First-principles data

Calculations on the (010) surface of Li2CaSiO4 [Pmn21] with HSE06, as a correction to r²SCAN+rVV10 yield a HSE06 ionization potential of 6.92 eV and a HSE06 electron affinity of the most stable surface of 0.01 eV.
Calculations on the (0001) face of Bi2OSe2 [R-3m] with HSE06, as a correction to r²SCAN+rVV10 yield a HSE06 ionization potential of 5.44 eV and a HSE06 electron affinity of the most stable surface of 5.04 eV.
With HSE06, as a correction to r²SCAN+rVV10, we obtain for the (0001) face of HgGa2Te2 [R-3m] a HSE06 ionization potential of 4.78 eV and a HSE06 electron affinity of the most stable surface of 4.10 eV.
With HSE06, as a correction to r²SCAN+rVV10, we obtain for the (110) face of GaCrTeO6 [P42nm] a HSE06 ionization potential of 8.31 eV and a HSE06 electron affinity of the most stable surface of 4.73 eV.
Calculations on the (001) face of stannite Cu2CdSiTe4 [I-42m] with HSE06, as a correction to r²SCAN+rVV10 yield a HSE06 ionization potential of 4.94 eV and a HSE06 electron affinity of the most stable surface of 3.64 eV.
Calculations on the (101) face of Pr2Te4O11 [C2/c] (against: InP) with HSE06, as a correction to r²SCAN (remark: 4f levels left out) yield a HSE06 ionization potential of 6.31 eV and a HSE06 electron affinity of 1.54 eV.
With HSE06, as a correction to r²SCAN+rVV10, we obtain for the (110) surface of SnSi2O6 [C2/c] (remark: about 1.2 eV more on a face of like energy) a HSE06 ionization potential of 8.57 eV and a HSE06 electron affinity of the most stable surface of 3.27 eV.
Calculations on the (010) face of Li4Ni3Sn(PO4)4 [Pm] with HSE06, as a correction to r²SCAN+U+rVV10 (remark: from the mean of two faces 0.5 eV apart; a learned potential puts a cut that couldn't be used 0.31 J/m² lower) yield a HSE06 ionization potential of 5.78 eV and a HSE06 electron affinity of the most stable surface of 2.61 eV.
With HSE06, as a correction to r²SCAN, we obtain for the (012) face of pyroxene-type BiGaO3 (against: GaAs) a HSE06 ionization potential of 7.03 eV and a HSE06 electron affinity of 3.94 eV.
With HSE06, as a correction to r²SCAN+rVV10, we obtain for the (20-1) surface of MnCr2Se4 [C2/m] a HSE06 ionization potential of 5.57 eV and a HSE06 electron affinity of the most stable surface of 4.30 eV.
Calculations on the (010) face of Mg2CdTe3 [Cc] with HSE06, as a correction to r²SCAN+rVV10 yield a HSE06 ionization potential of 6.19 eV and a HSE06 electron affinity of 3.32 eV.
Calculations on the (010) surface of Ca2Al2O5 [Ima2] with HSE06, as a correction to r²SCAN+rVV10 yield a HSE06 ionization potential of 7.14 eV and a HSE06 electron affinity of 1.81 eV.